DFT results

1. SiH₂I* on Si-terminated Mo₃Si(110) precovered by PF₃* at 3.7 nm⁻², supercell area of 1.35 nm²: rev-vdW-DF2 q_ads (Bader) -0.21 e, ΔΦ (after minus before adsorption) -0.01 eV, highest harmonic vibrational frequency of the adsorbate 2145 cm-1
2. Ru(chd) adsorbed on Ru/Si-terminated CsCl-type RuSi(110) precovered with 14.4 Si per nm², 0.97 nm² cell, chd: 1,3-cyclohexadiene: rev-vdW-DF2 (remark: the surface itself rearranges) q_ads (Bader) -0.53 e, ΔΦ (after minus before adsorption) -0.46 eV, highest harmonic vibrational frequency of the adsorbate 3084 cm-1
3. Al(CH3)2 adsorbed on Al/Ni-terminated NiAl(110) precovered with 3.0 (EtCp) per nm², 1.64 nm² cell: rev-vdW-DF2 q_ads (Bader) 0.44 e, ΔΦ (after minus before adsorption) 0.19 eV, highest harmonic vibrational frequency of the adsorbate 3038 cm-1
4. RuCl2 adsorbed on Al/Ru-terminated RuAl(110): rev-vdW-DF2 q_ads (Bader) -1.04 e, work function change upon adsorption at one adsorbate per 1.01 nm² 0.05 eV, highest harmonic vibrational frequency of the adsorbate 317 cm-1
5. InMe3 adsorbed on AlN(10-10), with one F on each top Al and one H on each top N, undissociated, 1.08 molecules/nm²: r²SCAN+rVV10 adsorbate net charge from Bader analysis 0.04 e, adsorption-induced vacuum level shift -0.09 eV
6. HCOOH adsorbed on the clean m-HfO₂(001) surface, undissociated, 0.95 molecules/nm²: r²SCAN+rVV10 (remark: the surface is metastable, as it has a lower form; at best metastable, as a reacted form is lower in r2SCAN+rVV10; a bond of the surface opens) adsorbate net charge from Bader analysis -0.12 e, adsorption-induced vacuum level shift -0.13 eV
7. AlH(CH3) adsorbed on Al-terminated γ-TiAl(110) precovered with 17.5 Al per nm², supercell area of 1.37 nm²: rev-vdW-DF2 q_ads (Bader) -0.26 e, ΔΦ (after minus before adsorption) -0.02 eV, highest harmonic vibrational frequency of the adsorbate 3018 cm-1
8. Co(CO)3(NO) adsorbed on Co/Si-terminated CoSi(100) precovered with 3.4 CO per nm², 1.17 nm² cell: rev-vdW-DF2 (remark: an adsorbed state may be short-lived; it may split as it lands) q_ads (Bader) -1.19 e, ΔΦ (after minus before adsorption) 0.15 eV, highest harmonic vibrational frequency of the adsorbate 2059 cm-1
9. CH3 adsorbed on Si-terminated CoSi2(111) precovered with 3.4 (EtCp) per nm², 1.49 nm² cell: rev-vdW-DF2 (remark: the layer has a lower arrangement that the search missed) q_ads (Bader) -0.63 e, ΔΦ (after minus before adsorption) 0.08 eV, highest harmonic vibrational frequency of the adsorbate 3046 cm-1
10. SiFN(CH₃)₂(ads) on Ti₅Si₃(0001) with Si/Ti termination: rev-vdW-DF2 (remark: the program warned about an electronic state) q_ads (Bader) -0.87 e, work function change upon adsorption at one adsorbate per 1.44 nm² -0.27 eV, highest harmonic vibrational frequency of the adsorbate 3041 cm-1
11. SiH2Cl adsorbed on Ni/Si-terminated NiSi(111) precovered with 1.9 dmap per nm², 1.54 nm² cell, dmap: 1-dimethylamino-2-propoxide: rev-vdW-DF2 (remark: the layer has a lower arrangement that the search missed) q_ads (Bader) -0.16 e, ΔΦ (after minus before adsorption) 0.69 eV, highest harmonic vibrational frequency of the adsorbate 2065 cm-1
12. N₂H₄ on the dmpd-covered Ru(0001) surface (1.3 dmpd nm⁻²), 1.59 nm² cell, dmpd: 2,4-dimethylpentadienyl: rev-vdW-DF2 q_ads (Bader) 0.12 e, ΔΦ (after minus before adsorption) -0.55 eV, highest harmonic vibrational frequency of the adsorbate 3337 cm-1
13. Rh(cyclo[CCHCHCHCH])(CH₂CHCHCH₂)/Rh(100): rev-vdW-DF2 (remark: an adsorbate's ring lies on the surface, and has nearly left its metal) q_ads (Bader) -0.29 e, work function change upon adsorption at one adsorbate per 1.82 nm² -0.72 eV, highest harmonic vibrational frequency of the adsorbate 3113 cm-1
14. adsorbed H₂ on Mo(321) with preadsorbed CH₂CHCH₂ at 2.7 per nm², supercell area of 1.11 nm²: rev-vdW-DF2 q_ads (Bader) -0.16 e, ΔΦ (after minus before adsorption) 0.08 eV, highest harmonic vibrational frequency of the adsorbate 2700 cm-1
15. Si₂Cl₆ adsorbed on Ge(100)-(2×1) with one OH and one H per dimer, all OH on the same side of the row, undissociated, 0.78 molecules/nm²: r²SCAN+rVV10 (remark: partly dissociated, with a bond stretched by over 18%) adsorbate net charge from Bader analysis 0.02 e, adsorption-induced vacuum level shift 0.70 eV
16. CO adsorbed on the AlCl-precovered (5.5 nm⁻²), Al/Co-terminated CoAl(110) surface, supercell area of 0.91 nm²: rev-vdW-DF2 q_ads (Bader) -0.35 e, ΔΦ (after minus before adsorption) 0.08 eV, highest harmonic vibrational frequency of the adsorbate 1934 cm-1
17. SiH₄ on the Si-terminated tetragonal WSi₂(112) surface at an initial F coverage of 16.9 atoms/nm², supercell area of 1.24 nm²: rev-vdW-DF2 (remark: the surface itself rearranges; the layer has a lower arrangement that the search missed; may include a further rebuilding of the surface) q_ads (Bader) 0.03 e, ΔΦ (after minus before adsorption) -0.10 eV, highest harmonic vibrational frequency of the adsorbate 2193 cm-1
18. Ta(NtBu)(NEt2)3 adsorbed on bare β-Ga2O3(010), undissociated, 0.49 molecules/nm²: r²SCAN+rVV10 (remark: the surface is metastable, as it has a lower form) adsorbate net charge from Bader analysis 0.38 e, adsorption-induced vacuum level shift -1.39 eV
19. Ni(CH₂CHCH₂)₂ adsorbed on Ni-terminated δ-Ni₂Si(100) (axes b < a < c) precovered with 13.4 Si per nm², supercell area of 1.05 nm²: rev-vdW-DF2 (remark: the surface itself rearranges) q_ads (Bader) -1.32 e, ΔΦ (after minus before adsorption) -1.07 eV, highest harmonic vibrational frequency of the adsorbate 3116 cm-1
20. RuCp2 adsorbed on fluorinated wurtzite ZnO(0001), with 5.6 bridging F per nm², undissociated, 0.92 molecules/nm²: r²SCAN+rVV10 (remark: the slab has an unscreened polarization field; a bond of the surface opens) adsorbate net charge from Bader analysis 0.13 e, adsorption-induced vacuum level shift -1.22 eV
21. enol Hhfac adsorbed on bare GaN(101̄0), undissociated, 1.01 molecules/nm²: r²SCAN+rVV10 (remark: at best metastable, as a reacted form is lower in r2SCAN+rVV10) adsorbate net charge from Bader analysis -0.42 e, adsorption-induced vacuum level shift 0.54 eV
22. CCHCHCHCCHCHC/Pt(111): rev-vdW-DF2 q_ads (Bader) -0.32 e, work function change upon adsorption at one adsorbate per 1.29 nm² -1.19 eV, highest harmonic vibrational frequency of the adsorbate 3096 cm-1
23. atomic Ir adsorbed on Si-terminated IrSi(011) (axes b < a < c) precovered with 16.5 Si per nm², 1.57 nm² cell: rev-vdW-DF2 (remark: the surface itself rearranges) q_ads (Bader) -1.63 e, ΔΦ (after minus before adsorption) -0.05 eV, highest harmonic vibrational frequency of the adsorbate 166 cm-1
24. AlCpI adsorbed on Al-terminated Ni2Al3(10-11): rev-vdW-DF2 q_ads (Bader) -1.85 e, work function change upon adsorption at one adsorbate per 1.21 nm² 0.12 eV, highest harmonic vibrational frequency of the adsorbate 3079 cm-1